Simulation summary

GFN1-xTB (tight binding) gives In7P6As [Cm, monoclinic] a bulk modulus B0 of 66 GPa.
PBEsol+DMFT gives Hf3NbAg4Ge8 [I4mm, tetragonal] a theoretical bandgap of 0.00 eV.
GGA-PBEsol gives Pb substituting for Au in AuCuIn2Te4 [I-42m] (1 in 5) (remark: doubtful) a substitutional energy of 0.45 eV.
BEEF-vdW predicts that the Mg5Pd4Sn (110) surface [P4/mmm, tetragonal] (film 4.4 angstroms in thickness) has an average DOS within approximately ±0.2 eV of the Fermi level of 0.362 states/eV per atom.
HSE06 hybrid DFT predicts that an Ag-for-Pd substitution in La2Pd2In [P4/mbm, tetragonal] (1 in every 12 substituted) has an average DOS within approximately ±0.4 eV of the Fermi level of 0.538 states/eV per atom.
HSE06 hybrid DFT predicts that a neutral Zn vacancy in SrCa2ZnN [P4/mmm, tetragonal] (30-atom cell, chemical potentials of the pure elements) (remark: doubtful: it includes the strain energy of another functional's geometry) has an energy of formation of 0.38 eV.
r2SCAN meta-GGA gives a Sb-for-Si substitution in ZrNi2Si2 [I4/mmm, tetragonal] (1 in every 10 substituted) a cell parameter a of 3.790 Å, a c lattice constant of 9.752 Å, an average nearest-neighbor distance at the 5-coordinate dopant site of 2.461 Å and a volume change per atom of 3.280 %.
r2SCAN meta-GGA gives a Zr-for-Y substitution in LaYPd6 [P4/mmm, tetragonal] (1 in every 4 substituted) an average DOS within approximately ±0.4 eV of the Fermi level of 0.287 states/eV per atom.
r2SCAN meta-GGA gives ordered Hf2In0.5Ga0.5N [P-6m2, hexagonal] a ΔEf of -1.18 eV per atom.
HSE06 hybrid DFT gives a neutral As vacancy (site 3 of 3) in B6PAs3Sb2 [P3m1, trigonal] (supercell size: 48 atoms) a theoretical ε(lowest unoccupied) − ε(highest occupied) of 0.000 eV.
r2SCAN meta-GGA gives Cd4Zn4SeO7 [Cm, monoclinic] (near pair) a minimum distance between the two selenium atoms of 3.465 Å.
HSE06 hybrid DFT predicts that hexagonal GdInO3 has a ΔEf of -2.60 eV per atom.
DFT-LDA gives PbCdSn2Te2Se2 [Pmmm, orthorhombic] (remark: doubtful: it includes the strain energy of another functional's geometry) an energy of mixing ΔE_mix (reference states: PbCdSn2Se4 and PbCdSn2Te4, both in space group Pmmm) of 41.95 meV per atom.
r2SCAN meta-GGA predicts that Ni2InBi [P-6m2, hexagonal] has a cell parameter a of 5.358 Å and a c lattice constant of 8.668 Å.
r2SCAN meta-GGA predicts that the Sc2S3 (10-10) surface [R-3c, rhombohedral] (film 5.5 angstroms in thickness) has an EA of 4.81 eV.
rigid-ion Morse (force field) predicts that ordered Sn0.25Si0.75O2 [Immm, orthorhombic] has a mean atomic volume of 9.3 Å³/atom.
HSE06 hybrid DFT gives a Cd-for-Mg substitution in Mg2AuZn3 [R-3m, rhombohedral] (1 in every 8 substituted) an average DOS within approximately ±0.4 eV of the Fermi level of 0.211 states/eV per atom.
GGA-PBEsol predicts that the IrPd2Zn5 (100) surface [I4/mmm, tetragonal] (film 5.8 angstroms in thickness) has an E_vac − EF of 4.68 eV.
r2SCAN meta-GGA predicts that V2CGe [P63/mmc, hexagonal] has a cell parameter a of 3.001 Å, a c lattice constant of 12.04 Å, a ρ of 6.599 g/cc, a mean nearest-neighbour distance of 2.177 Å and a minimum interatomic distance of 2.035 Å. Measurements on it find a = 3, c = 12.25 Å (MAX phase) and a density of 6.49 g/cm³ (theoretical density from lattice parameters).
DFT-LDA gives a N-for-O substitution in HHgOF [P212121, orthorhombic] (1 in every 8 substituted) a total spin moment per cell of 1 Bohr magnetons and a largest atomic spin magnetic moment of 0.204 Bohr magnetons.
r2SCAN+SOC gives WMo3Ru4 [P-6m2] (remark: doubtful: it includes the strain energy of another functional's geometry) a ΔEf of 0.10 eV per atom.
r2SCAN meta-GGA predicts that Sb substituting for Te (site 4 of 7) in Cd2Hg4ZnTe7 [Cm] (1 in 21) has a cell parameter a of 7.953 Å, a b lattice parameter of 4.591 Å, a c lattice constant of 26.48 Å, an average nearest-neighbor distance at the 4-coordinate dopant site of 2.702 Å and a volume change per atom of -0.148 %.
rev-vdW-DF2 predicts that a sheet of CoCl3 [R-3, rhombohedral] (3-layer) has an EA of 5.61 eV.
MACE-MPA-0 (machine-learned potential) predicts that a Bi-for-Nb substitution in HfNbTe4 [P-3m1, trigonal] (1 in every 4 substituted) (remark: doubtful: it includes the strain energy of another functional's geometry) has a substitutional energy of 1.51 eV.